Computed values

r2SCAN meta-GGA predicts that CoNi₂Ta [Amm2, No. 38] has a net magnetic moment of 0.0 μB per atom.
r2SCAN+rVV10 gives BeSO4·4H2O [I-4c2] a net magnetic moment of 0.0 μB per atom.
r2SCAN+rVV10 gives Y2GeO2 [I4/mmm] a net magnetic moment of 0.0 μB per atom.
optB86b-vdW gives BrCY [C2/m, No. 12] a net magnetic moment of 0.0 μB per atom.
r2SCAN meta-GGA gives LaCuSb2 [P4/nmm] a net magnetic moment of 0.0 μB per atom.
r2SCANh predicts that Li3AsO4 [Pmn21] has a net magnetic moment of 0.0 μB per atom.
r2SCAN+U gives Li4FeSbO6 [C2] a net magnetic moment of 0.0 μB per atom.
r2SCAN0 predicts that type-I clathrate Ge₁₉I₄Sb₄ has a net magnetic moment of 0.0 μB per atom.
r2SCAN meta-GGA predicts that MgPt₂Ti [Fm3̄m, No. 225] has a net magnetic moment of 0.0 μB per atom.
r2SCAN+rVV10 predicts that ordered Cd₀.₇₅Zn₀.₂₅S [I4̄2m, No. 121] has a net magnetic moment of 0.0 μB per atom.
r2SCAN meta-GGA predicts that AgAs₂In₃Te₂ [P4̄m2, No. 115] has a net magnetic moment of 0.0 μB per atom.
HSE06 hybrid DFT gives Ba₃GaO₇Sb [I4mm, No. 107] a net magnetic moment of 0.0 μB per atom.
r2SCAN meta-GGA predicts that RuSm₂ [Pnma, No. 62] (remark: 4f moments left out) has a net magnetic moment of 0.0 μB per atom.
HSE06 hybrid DFT predicts that In₂SSe₂ [I4₁md, No. 109] has a net magnetic moment of 0.0 μB per atom.
r2SCAN meta-GGA predicts that Ag₂Ba [Imma, No. 74] has a net magnetic moment of 0.0 μB per atom.
r2SCAN meta-GGA predicts that CoRu₅Sc₆ [Immm, No. 71] has a net magnetic moment of 0.0 μB per atom.
rev-vdW-DF2 predicts that Cl₅Pa [C2/c, No. 15] has a net magnetic moment of 0.0 μB per atom.
r2SCAN meta-GGA predicts that KFe2S3 [Cmcm] has a net magnetic moment of 0.0 μB per atom.
r2SCAN+U+rVV10 predicts that Nb₃O₆Ti [R3̄, No. 148] has a net magnetic moment of 0.0 μB per atom.
r2SCAN+rVV10 gives La₃SbSi [Pnma, No. 62] (remark: the magnetic order is undecided) a net magnetic moment of 0.2 μB per atom.
HSE06 hybrid DFT gives cubic O₇V₂Zr [Pa3̄, No. 205] a net magnetic moment of 0.0 μB per atom.
r2SCAN+rVV10 predicts that S₈Sn₄Tl [C2/m, No. 12] has a net magnetic moment of 0.0 μB per atom.
r2SCAN+rVV10 gives CsI₂In [R3̄m, No. 166] a net magnetic moment of 0.0 μB per atom.
r2SCAN+rVV10 gives MgRhP [P21/c] a net magnetic moment of 0.0 μB per atom.